First-principles data

pristine p(2×2)-reconstructed Si$_{0.5}$Ge$_{0.5}$(100) slab with tilted dimers after H adsorption at 3.3 per nm² (cell area 1.23 nm²) was studied in r²SCAN+rVV10 (remark: one random arrangement of the alloy; this method missed its lab check on level shifts), where its change in vacuum level on surface modification, aligned to the potential in the slab interior equals -0.14 eV.

Within r²SCAN+rVV10, a lone Ta adatom on 1.5% biaxially compressed Au(111) (remark: not checked against measurements; the adatom is metastable, as it's lower once it enters or rearranges the surface) is found to have a minimum activation energy for surface diffusion by hopping of 0.049 eV and an adatom–surface atom exchange barrier, E$_{ex}$ of 0.054 eV.

the aqueous conversion of [Bi(C4H5O6)(H2O)7]²⁺ (square antiprismatic, singlet, ligand bound by 1 carboxyl O, protonated at alcohol O ×2 and carboxyl O) to [Bi(C4H5O6)(H2O)5]²⁺ (pentagonal bipyramidal, singlet, ligand bound by 1 alcohol OH and 1 carboxyl O, protonated at alcohol O, carboxyl O and coordinated alcohol O) (balanced by liquid water; ligand, in any protonation state: L-tartrate) was studied in PBE0-D3(BJ)/SMD//B3LYP-D4 with no outer waters (remark: not checked against measurements), where its ΔG° at 25 °C equals 7.8 kJ mol⁻¹.

A surface Al atom (bonded to 7 Al, and to Cl of the adsorbate; 0.3 Å above the adsorbate-free surface's top heavy atom) beside intact adsorbed WCl5 on bare Al(111) (coverage 0.91 per nm²) was studied in r²SCAN+rVV10 (remark: may be in another magnetic state), where its d$_{min}$(Al–Al) equals 2.79 angstrom, its max. Al-Al bond distance equals 2.99 angstrom and its interatomic distance of the Al-Cl bond (substrate to adsorbate) equals 2.43 angstrom.

Within r²SCAN+rVV10, the reaction P(SiH3)3(g) → P(SiH3)2* + SiH3* (dissociative adsorption) at the two atoms of one dimer (bare Si and bare Si) on (2×1)-reconstructed Si(001) slab with the remaining surface sites capped by Cl atoms (simulation cell of area 2.36 nm²) (remark: this method missed its lab check on barriers) is found to have an energy barrier relative to the adsorbed reactants of 0.29 eV, a transition-state energy relative to the separated reactants of -1.07 eV, a barrier ΔE‡ to the back reaction of 1.18 eV and an overall energy barrier (largest rise from any state to a subsequent one) of 0.29 eV.

Within transition-state theory on r²SCAN+rVV10 with PBEsol's prefactor, an adsorbed In monomer at a type-B step (triangular microfacet) on Pt(111) (remark: this method missed its lab check on barriers; the slab's magnetism may be an artefact; the prefactor is assumed, and may be tenfold off) is found to have an exchange rate per path for step descent at 25 °C of 0.18 s⁻¹, an exchange rate per path for step descent at 100 °C of 69 s⁻¹, an exchange rate per path for step descent at 250 °C of 63000 s⁻¹ and an exchange rate per path for step descent at 400 °C of 2.7e+06 s⁻¹.

Within DFT-r2SCAN, an In atom (bonded to 4 O; to 5 O without the defect; 2.51 Å from the defect) at an O vacancy (charge +2; the missing O was bonded to 4 In; nearest metals In at 2.3 Å, In at 2.5 Å, In at 2.5 Å, In at 2.7 Å and In at 3.7 Å) in amorphous In2O3 (remark: such values missed their lab check, which had only other elements; a learned potential made the glass) is found to have a ¹¹⁵In NQCC (C_Q) of -186 MHz and an electric field gradient asymmetry parameter of 0.55.

phosphorus in place of an titanium atom in amorphous Ti$_{47}$N$_{33}$O$_{20}$ (site average) was studied in RPBE on r²SCAN geometries (remark: not checked against measurements; a learned potential made the glass; only 1 site gave a value; sites were chosen for an easy hop of the host's atom), where its attractive interaction energy with a neighbouring Ti vacancy (negative if repulsive) equals -0.19 eV and its activation energy of the vacancy hop relative to that of Ti itself (difference in barriers minus vacancy binding) equals 0.58 eV.

Within r²SCAN+rVV10, the ligand transfer F* + Zn(C2H5)2 → C2H5* + ZnF(C2H5), which hands C2H5 to a top Zr atom (originally bonded to 5 F and 3 O) on fluorinated monoclinic ZrO2(-111), with 18.0 F per nm² (1.33 nm² cell) (remark: the starting site has a lower form; the surface is metastable, as it has a lower form) is found to have a TS Bader partial charge on the reacting Zr atom of 2.67 e, a TS Bader partial charge on the reacting F atom of -0.73 e, a TS Bader partial charge on the reacting Zn atom of 1.02 e and a TS Bader partial charge on the reacting C atom of -0.44 e.

One H2 molecule in amorphous-phase GeO$_{2}$ (at one cell's bottleneck, in a ring of 11 Ge and 11 O atoms, centred 2.15 Å from the nearest atom of the undisturbed glass, closest contact H to O 2.08 Å, at the transition state) was studied in r²SCAN+rVV10 (remark: a learned potential made the glass), where its highest harmonic eigenfrequency of the guest with the glass immobilised equals 4320 cm-1, its 2nd highest harmonic vibrational wavenumber of the guest in the rigid glass equals 870 cm-1, its guest harm. vib. freq. (3rd highest, glass fixed) equals 810 cm-1, its 4th highest harmonic frequency of the guest (host atoms fixed) equals 630 cm-1 and its 5th highest harmonic frequency of the guest (host atoms fixed) equals 450 cm-1.

Within LC-ωPBE-D3(BJ)/SMD//B3LYP-D4, the aqueous AlCl₂(H₂O)-SbH₂ + HF reaction (Al–Sb cleavage, AlSb cluster model) (3 extra explicit H2O, [etchant] = 1 M, incoming ligand coordinates to the metal first) (remark: this method missed its lab check; includes the metal's uptake of water; the metal may hold too few waters) is found to have a reactant-complex free energy at 25 °C, referenced to the free reactants of -0.2 kJ mol⁻¹, a ΔG$_{TS1}$ referenced to the separate reactants (Al–F bond making and H transfer, T = 25 °C) of 22.3 kJ mol⁻¹, a Gibbs free energy change from the separated reactants to the bond-intact intermediate bearing a new non-water ligand on the metal center at 25 °C of -28.1 kJ mol⁻¹, a relative Gibbs energy of TS2 at 25 °C (Al-Sb cleavage and 2 H transfers, separated reactants set to zero) of 12.4 kJ mol⁻¹ and a free energy of the product complex with respect to the isolated reactants at 25 °C of -106.6 kJ mol⁻¹.

Within r²SCAN molecular dynamics, the Si knock-on in Si$_{2}$N$_{2}$O (disilicon dinitride oxide) (sinoite structure, c < b < a, PKA bonded to 3 N and 1 O, 200-atom cell, 0 K, recoil along [0.15 0.22 -1], 48° from the nearest bond direction, impact parameter 0.8 Å to the N atom 3.1 Å ahead, single trajectory at E$_{PKA}$ = 61.6 eV) is found to have a kinetic energy of the primary knock-on atom at 3.29 fs of 54.64 eV, a kinetic energy of the primary knock-on atom at 4.98 fs of 49.29 eV, a kinetic energy of the primary knock-on atom at 7.36 fs of 42.63 eV, a kinetic energy of the primary knock-on atom at 11.28 fs of 22.02 eV, a kinetic energy of the primary knock-on atom at 16.14 fs of 3.15 eV and a kinetic energy of the primary knock-on atom at 24.57 fs of 1.48 eV.

Hydrogen on the selenium site in zinc-blende ZnSe (space group No. 216) (q = +1, H relaxed off-site, no electron–phonon scattering, defect density 1e20 cm⁻³) was studied in r²SCAN + T-matrix and Boltzmann transport (remark: this method missed its lab check on dopants that give free carriers; the defect's scattering is probably a little low), where its average rate of phonon scattering by defects at 0.5 THz from bond-stiffness changes alone equals 0.29 ns⁻¹, its average rate of phonon scattering by defects at 1 THz from bond-stiffness changes alone equals 11 ns⁻¹, its average rate of phonon scattering by defects at 1.5 THz from bond-stiffness changes alone equals 100 ns⁻¹, its average rate of phonon scattering by defects at 2 THz from bond-stiffness changes alone equals 67 ns⁻¹ and its average rate of phonon scattering by defects at 3 THz from bond-stiffness changes alone equals 63 ns⁻¹.

the reaction NiCl2* → NiCl* + Cl* on Si-terminated NiSi2(111) precovered with 7.8 H per nm² (1.15 nm² cell) was studied in harmonic transition-state theory on RPBE//rev-vdW-DF2 (remark: the layer rearranges into a higher form than its reference, and a lower one may exist; it may split as it lands), where its base-10 logarithm of the forward reaction rate constant in s⁻¹ at 200 °C equals 7.3, its base-10 logarithm of the forward reaction rate constant in s⁻¹ at 300 °C equals 8.2 and its base-10 logarithm of the forward reaction rate constant in s⁻¹ at 400 °C equals 8.8.

Within a collision-limit estimate on r²SCAN-D4//PBE0-D3(BJ), the gas-phase reaction Cr(CO)5(PF3) → Cr(CO)4(PF3) + CO (remark: not checked against measurements) is found to have a maximum possible log10 k∞ at 200 °C, k∞ in s⁻¹ of -2.9, a maximum possible log10 k∞ at 300 °C, k∞ in s⁻¹ of 0.8 and a maximum possible log10 k∞ at 400 °C, k∞ in s⁻¹ of 3.4.

Within harmonic transition-state theory on RPBE//rev-vdW-DF2, the loss of one H atom from adsorbed CH$_{3}$OH to the Rh(211) surface, leaving CH$_{2}$OH* and H*, at a chlorine precoverage of 5.6 atoms per nm² (A = 1.07 nm²) (remark: the barrier may be too high, as the path starts above the reactants' lowest state) is found to have a base-10 logarithm of the forward reaction rate constant in s⁻¹ at 200 °C of 4.5, a base-10 logarithm of the forward reaction rate constant in s⁻¹ at 300 °C of 5.9, a base-10 logarithm of the forward reaction rate constant in s⁻¹ at 400 °C of 6.9 and a log10 of the reverse rate coefficient in s⁻¹ per surface site at 300 °C, for unit coverages of the reacting species of 9.6.

The ligand transfer F* + Si(CH3)4 → CH3* + SiF(CH3)3, which hands CH3 to the added Zr atom (originally bonded to 6 F) on β-ZrF$_{4}$(100) bearing one additional ZrF$_{4}$ unit (cell area 1.54 nm²) was studied in transition-state theory on r²SCAN+rVV10 (remark: this method missed its lab check on barriers; a lower path may exist), where its log10 of the rate coefficient in s⁻¹ for crossing the activation barrier from the adsorbed state, 150 °C equals -6.7, its log10 of the rate coefficient in s⁻¹ for crossing the activation barrier from the adsorbed state, 250 °C equals -3.2 and its log10 of the rate coefficient in s⁻¹ for crossing the activation barrier from the adsorbed state, 350 °C equals -0.9.

Within r²SCAN+rVV10//rev-vdW-DF2, the reaction Mo(C6H6)2* → Mo(C6H6)* + C6H6* on Mo(321) precovered with 10.8 O per nm² (1.67 nm² cell) (remark: the same calculation in rev-vdW-DF2 missed its lab check on clean surfaces' barriers; the barrier may be far too high, as the top wasn't joined to the reactant; no saddle, as the path falls straight to the products) is found to have a top of the proposed energy profile, with the gas-phase reactant as the zero of energy of 0.66 eV.

Within r²SCAN+rVV10, a single Au adatom on bare CoSi2(111), ending in a Si-Co-Si trilayer (remark: this method missed its lab check on metal adatoms) is found to have an energy change on adsorbing an isolated atom on the surface (negative if bound) of -4.160 eV.

MoO$_{2}$Cl$_{2}$* dissociation into MoO$_{2}$Cl* and Cl* on Si-terminated Mo$_{3}$Si(110) with 5.9 preadsorbed I atoms per nm² (A = 1.35 nm²) was studied in harmonic transition-state theory on optB88-vdW//rev-vdW-DF2 (remark: the same calculation in rev-vdW-DF2 missed its lab check on clean surfaces' barriers; the barrier may be far too high, as the path may not begin at the reactant's lowest pose; the layer rearranges into a higher form than its reference, and a lower one may exist; may be too fast, as any rise to the separated fragments isn't counted), where its base-10 logarithm of the forward reaction rate constant in s⁻¹ at 200 °C equals 0.1, its base-10 logarithm of the forward reaction rate constant in s⁻¹ at 300 °C equals 2.3, its base-10 logarithm of the forward reaction rate constant in s⁻¹ at 400 °C equals 3.8 and its common logarithm of the reaction probability per surface collision from the gas phase at 300 °C, layer blocking not included equals -10.4.

A C atom (bonded to H, 2 C and Mg; one of 5 alike) of adsorbed MgCp2 (with a ligand detached from its metal) on bare NiSi(010), in the setting Pnma, whose b is the shortest axis (coverage 0.89 per nm²) was studied in RPBE ΔSCF on r²SCAN+rVV10 geometries (remark: not checked against measurements; the thin slab distorts; the surface is metastable, as it has a lower form; partly dissociated, with a bond stretched by over 18%; at best metastable, as a reacted form is lower; a charge-transfer final state, so the main line may lie higher), where its core-level C 1s binding-energy shift (relative to C bonded to H, 2 C and Mg in gaseous MgCp2, after adding the adsorbate-free surface's work function) equals -1.00 eV.

An ordered monolayer of the alcohol C12H26O (R-OH → RO* + H*, R = dodecyl, H* on a surface anion) on bare Ga$_{2}$O$_{3}$(010) in its β phase (areal density 1.46 nm⁻², 1-molecule supercell) was studied in rev-vdW-DF2 (remark: this kind of calculation missed its lab check; includes a rearrangement of the surface), where its z$_{max}$(molecules) − z$_{max}$(uncoated surface), excluding H atoms equals 5.7 angstrom.

the gas-phase ligand exchange Rh(C2H4)2(acac) + AlCl3 → Rh(C2H4)2Cl + Al(acac)Cl2 (acac: acetylacetonate) was studied in r²SCAN-D4//ωB97X-D3(BJ) (remark: not checked against measurements), where its ΔH$_{rxn}$ at 298 K equals -78.6 kJ mol⁻¹.

Nickel on the gallium site in cubic Ga$_{7}$AlAs$_{8}$ (space group No. 216) (alloy with ordered site occupancy, 4a crystallographic site with 4 adjacent arsenic atoms, 2.46 Å away on average) was studied in DFT-HSE06, where its d$_{min}$(Ni–As), q = 0 equals 2.37 angstrom, its Ni displacement from the ideal lattice site, charge state 0 equals 0.07 angstrom, its d$_{min}$(Ni–As), q = -1 equals 2.40 angstrom, its Ni displacement from the ideal lattice site, charge state -1 equals 0.08 angstrom, its d$_{min}$(Ni–As), q = -2 equals 2.33 angstrom and its Ni displacement from the ideal lattice site, charge state -2 equals 0.08 angstrom.

Within DD-PBE0 on HSE06 geometries, Al on Zr's site next to W on Hf's site in HfZrO4 (space group Pc) (polar orthorhombic phase, Hf and Zr in alternate (001) planes, charge +2, spin 1/2, about C1 symmetry, nucleus: Hf with 7 O at 2.00 to 2.31 Å, 2.28 Å from the atom with the most spin) (remark: the isotropic part lacks core polarization) is found to have an isotropic hyperfine coupling constant of ¹⁷⁷Hf of -10.6 MHz and a dipolar ¹⁷⁷Hf hyperfine coupling constant T (A∥ = a$_{iso}$ + 2T) of -0.34 MHz.

Hydrogen at an interstitial site complexed with magnesium on the boron site in cubic boron nitride (charge -1, spin 1/2, about C3v symmetry, nucleus: N with 4 B at 1.54 to 1.57 Å, 3.17 Å from the atom with the most spin, mean of 3 alike) was studied in DD-PBE0 on HSE06 geometries (remark: this charge is never the stable one), where its ¹⁴N isotropic hyperfine coupling constant equals 6.04 MHz, its ¹⁴N anisotropic hyperfine constant b (A∥ = a + 2b) equals 0.53 MHz, its quadrupolar coupling constant C$_{Q}$ for nitrogen-14 equals -0.53 MHz and its net spin within the atom's Voronoi cell equals 0.009 electrons.

Within HSE06 on r²SCAN geometries, an O atom (bonded to 2 Ga and 1 Zn; 2.40 Å from the defect) at an O vacancy (charge +2; the missing O was bonded to 3 Ga; nearest metals Ga at 2.0 Å, Ga at 2.1 Å, Ga at 2.7 Å, Ga at 2.7 Å and Zn at 3.2 Å) in non-crystalline Ga-Zn oxide of metal composition Ga:Zn = 5:1 (remark: such values missed their lab check; a learned potential made the glass) is found to have a ¹⁷O NMR quadrupolar coupling parameter C_Q of 6.19 MHz.

Within r²SCAN with semicore states, an O atom (bonded to 3 In at 2.07 to 2.17 Å) in a-InGaZnO (In:Ga:Zn = 2:1:1) (pristine structure from quench run 8) (remark: such values missed their lab check; a learned potential made the glass) is found to have a ¹⁷O NMR quadrupolar coupling parameter C_Q of 5.38 MHz.

Within DFT-r2SCAN, an In atom (bonded to 6 O; 3.37 Å from the defect) at an O vacancy (charge +2; the missing O was bonded to 3 In and 1 Zn; nearest metals In at 2.0 Å, Zn at 2.4 Å, In at 2.5 Å, In at 2.6 Å and Zn at 3.2 Å) in non-crystalline In-Zn oxide of metal composition In:Zn = 2:1 (remark: such values missed their lab check, which had only other elements; a learned potential made the glass) is found to have a ¹¹⁵In NQCC (C_Q) of -135 MHz and an electric field gradient asymmetry parameter of 0.50.

Within rev-vdW-DF2//r²SCAN+rVV10, a neutral Sb atom on N's site in clean AlN(11-20) (1.07 nm² cell) (remark: r2SCAN+rVV10 missed its lab check; includes a rearrangement of the surface) is found to have a ΔE$_{seg}$ from layer 5 to the surface layer (negative = favourable) of -7.26 eV, a segregation energy from the fifth atomic layer to the second atomic layer (negative if favourable) of -1.66 eV, an energy change on moving the atom from the fifth to the third atomic layer, negative if favourable of -0.63 eV and a segregation energy from the fifth atomic layer to the fourth atomic layer (negative if favourable) of -0.13 eV.

Within r²SCAN+rVV10, a shorted capacitor of polar (Pca21) ZrO2 (001) on Ti-ended TiN(111) and under Mo(110) (8 cation planes thick, rock-salt TiN and bcc Mo strained to fit the film, abrupt single-domain model, polarization counted from cubic fluorite, polarized away from the top interface, at the interface that the polarization points toward) (remark: not checked against measurements; the film reconstructed here) is found to have a number of contacts from film O to electrode Ti, normalized by interface area of 22.5 per nm², a d$_{min}$(O_film–Ti_electrode) of 2.01 angstrom, an average length of interfacial contacts between O atoms of the film and Ti atoms of the electrode of 2.15 angstrom, a number of contacts from film Zr to electrode Ti, normalized by interface area of 23.8 per nm², a d$_{min}$(Zr_film–Ti_electrode) of 2.75 angstrom and an average length of interfacial contacts between Zr atoms of the film and Ti atoms of the electrode of 3.25 angstrom.

Within PBEsol ΔSCF on r²SCAN+rVV10 geometries, a Hf atom (in C8H25HfN4; bonded to 4 N, and to 2 O of the surface) of reacted Hf(NMe2)4 (split into C6H18HfN3 (on O) and C2H7N (with H from the slab, with no bond to the surface)) on (10$\bar{1}$0) surface of AlN with one OH group bound to each outermost aluminum atom and one hydrogen atom to each outermost nitrogen atom (adsorbate coverage of 1.08 per nm²) (remark: its lab check passed, but had no case like this; the surface is metastable, as it has a lower form; its calibration, in a metal, may not carry over; other products may be lower; less sure for a transition metal in a compound) is found to have a Hf 4f7/2 binding energy (referenced to the vacuum level of the adsorbate-free surface, calibrated to one measured line) of 19.25 eV.